DFT results

diamond cubic elemental silicon (space group Fd-3m), Sb(Si)–V(Si), charge -2, spin 1/2, about D3d symmetry, nucleus: Si with 4 Si at 2.36 Å, 3.84 Å from the atom with the most spin, mean of 6 alike by PBEsol on HSE06 geometries (remark: probably depends on the cell's size; sensitive to the k-mesh; rough, as it's sensitive to the k-mesh; the isotropic part lacks core polarization) -> Si-29 contact hyperfine constant -6.07 MHz, anisotropic part b of the silicon-29 hyperfine interaction (where A∥ = a + 2b) -0.10 MHz